First-principles data

Q: What does r²SCAN+rVV10 give for the CuS$_{2}$(110)/Sr$_{2}$SnS$_{4}$(010) interface?
A: The closest atomic contact across the interface is 2.23 Å and the interface dipole potential is 1.10 eV.

Task: estimate the r²SCAN+rVV10 result for Pnma Cr3C2(001) on Cmc21 Rb2Se3(010) (remark: this method failed a lab check: work of separation).
Answer: work of separation 1.78 J m⁻²